| Compound | Symmetry | System | Functional | Remark | Result |
|---|---|---|---|---|---|
| TaAgPdCu | P4/nmm | - | DFT-PBEsol | - | near-Fermi-level density of states (DOS, window half-width ≈ 0.4 eV) 0.506 states/eV per atom |
| Pt9CuSn2 | P4/mmm | Ag substituting for Pt (site 4 of 4), 1 in 18 | r²SCAN+SOC | - | near-Fermi-level density of states (DOS, window half-width ≈ 0.4 eV) 0.644 states/eV per atom |
| gamma′-tetracobalt nitride | - | Cd_Co defect (12-fold site), 1 in 32 | DFT-r2SCAN | - | near-Fermi-level density of states (DOS, window half-width ≈ 0.4 eV) 0.842 states/eV per atom; spin polarization near the Fermi level -78.07 %; max. atomic spin moment m_s 2.147 Bohr magnetons |
| TiTaAl2 | P4/mmm | neutral Vac_Ta defect, 32-atom cell | DFT-PBEsol | - | near-Fermi-level density of states (DOS, window half-width ≈ 0.4 eV) 0.643 states/eV per atom |
| TaMoS3Te | P2/m | - | HISS | - | near-Fermi-level density of states (DOS, window half-width ≈ 0.4 eV) 0.321 states/eV per atom |
| Mg14NiSn | Amm2 | - | WC | - | near-Fermi-level density of states (DOS, window half-width ≈ 0.4 eV) 0.404 states/eV per atom |
| TaRuRh2 | P4/mmm | neutral Ru-on-Ta antisite, 32-atom cell | DFT-r2SCAN | - | near-Fermi-level density of states (DOS, window half-width ≈ 0.4 eV) 0.746 states/eV per atom |
| HfRuCoAl | F-43m | - | LDA (VWN) | - | near-Fermi-level density of states (DOS, window half-width ≈ 0.4 eV) 0.265 states/eV per atom |
| Ca3La3Pd4 | C2 | neutral Vac_La defect (site 1 of 2), 30-atom cell | r²SCAN+SOC | - | near-Fermi-level density of states (DOS, window half-width ≈ 0.4 eV) 0.625 states/eV per atom |
| HfZr5TiN7 | Cm | Cl_N defect (site 2 of 7), 1 in 21 | DFT-HSE06 | - | near-Fermi-level density of states (DOS, window half-width ≈ 0.4 eV) 0.298 states/eV per atom |
| Sr2Ir2GaSi | P4mm | - | SCAN | - | near-Fermi-level density of states (DOS, window half-width ≈ 0.4 eV) 0.447 states/eV per atom |
| PdAu3Cu2In3 | P-62m | neutral Au_In defect, 27-atom cell | DFT-PBEsol | - | near-Fermi-level density of states (DOS, window half-width ≈ 0.4 eV) 0.320 states/eV per atom |
| CuAl7 | Fm-3m | Ag_Cu defect, 25% Ag | HSEsol | doubtful: the k-mesh, or the interpolation on it, may be too coarse | near-Fermi-level density of states (DOS, window half-width ≈ 0.4 eV) 0.304 states/eV per atom |
| La8FeGa2 | P-1 | Ba_La defect (next to 4 Ga and 10 La), 1 in 24 | DFT-HSE06 | - | near-Fermi-level density of states (DOS, window half-width ≈ 0.4 eV) 0.723 states/eV per atom |
| Li3LaNb4O12 | Im-3 | Ag_Li defect, 1 in 6 | DFT-r2SCAN | - | near-Fermi-level density of states (DOS, window half-width ≈ 0.4 eV) 0.200 states/eV per atom |
| Sc2Ru12P7 | P-6 | Cl substituting for P (7-fold site), 1 in 14 | BLYP | - | near-Fermi-level density of states (DOS, window half-width ≈ 0.4 eV) 0.451 states/eV per atom |
| Ir3Al4 | R-3m | neutral Vac_Al defect (13-fold site), 28-atom cell | AM05 | - | near-Fermi-level density of states (DOS, window half-width ≈ 0.4 eV) 0.427 states/eV per atom |
| CaPd2Au4 | I4/mmm | Cd_Pd defect, 1 in 8 | DFT-HSE06 | - | near-Fermi-level density of states (DOS, window half-width ≈ 0.4 eV) 0.232 states/eV per atom |
| MgZr3Rh4 | R-3m | neutral Vac_Mg defect, 32-atom cell | DFT-PBEsol | - | near-Fermi-level density of states (DOS, window half-width ≈ 0.4 eV) 0.729 states/eV per atom |
| Sb3Se2 | R-3m | neutral Vac_Sb defect (3-fold site), 35-atom cell | optB86b-vdW | - | near-Fermi-level density of states (DOS, window half-width ≈ 0.4 eV) 0.432 states/eV per atom |
| Ta2Cu | Fmmm | - | DFT-PBEsol | - | near-Fermi-level density of states (DOS, window half-width ≈ 0.4 eV) 0.729 states/eV per atom |
| MnIrCoSi | Imm2 | - | DFT-r2SCAN | - | near-Fermi-level density of states (DOS, window half-width ≈ 0.4 eV) 0.229 states/eV per atom; spin polarization near the Fermi level 93.64 %; G_Hill 94.92 GPa; VRH Young's modulus 251.6 GPa; max. atomic spin moment m_s 3.489 Bohr magnetons; isotropic Poisson ratio (VRH) 0.326 |
| Ba2S | P4/nmm | neutral Ba_i defect, 24-atom cell | DFT-PBEsol | - | near-Fermi-level density of states (DOS, window half-width ≈ 0.4 eV) 0.782 states/eV per atom |
| Pt7Ag | Fm-3m | neutral H_i defect, 32-atom cell | DFT-r2SCAN | - | near-Fermi-level density of states (DOS, window half-width ≈ 0.4 eV) 1.062 states/eV per atom |
| MgScMoO4 | Imma | - | DFT-PBEsol | doubtful: a reported test of magnetic order or of stability may not show what is said of it | near-Fermi-level density of states (DOS, window half-width ≈ 0.4 eV) 0.367 states/eV per atom |
| MnZnSnSe4 | Imma | - | DFT-r2SCAN | - | near-Fermi-level density of states (DOS, window half-width ≈ 0.4 eV) 0.210 states/eV per atom; spin polarization near the Fermi level 45.78 %; max. atomic spin moment m_s 4.418 Bohr magnetons |
| Fe4Pt5Ni | P4/mmm | - | DFT (LDA) | - | near-Fermi-level density of states (DOS, window half-width ≈ 0.4 eV) 2.051 states/eV per atom; spin polarization near the Fermi level -1.51 %; max. atomic spin moment m_s 0.223 Bohr magnetons |
| iridium monoboride | P63/mmc | Al_B defect, 1 in 16 | r²SCAN+rVV10 | - | near-Fermi-level density of states (DOS, window half-width ≈ 0.4 eV) 0.152 states/eV per atom |
| NbW4CN4 | P3m1 | P_N defect (site 3 of 4), 25% P | DFT-HSE06 | - | near-Fermi-level density of states (DOS, window half-width ≈ 0.4 eV) 0.374 states/eV per atom |
| L12 Fe3Ni | - | - | DFT-PBEsol | - | near-Fermi-level density of states (DOS, window half-width ≈ 0.4 eV) 1.511 states/eV per atom; spin polarization near the Fermi level 13.33 %; G_Hill 94.32 GPa; VRH Young's modulus 236.8 GPa; max. atomic spin moment m_s 1.859 Bohr magnetons; ΔE_mix vs. Fm-3m Ni and Fm-3m Fe 5.818 meV/atom |
| YZr2Cu9 | R-3m | neutral Y-on-Zr antisite, 36-atom cell | AM05 | - | near-Fermi-level density of states (DOS, window half-width ≈ 0.4 eV) 0.720 states/eV per atom |
| TiIr2Al8 | Immm | Ag_Ir defect, 1 in 6 | DFT-PBEsol | - | near-Fermi-level density of states (DOS, window half-width ≈ 0.4 eV) 0.267 states/eV per atom |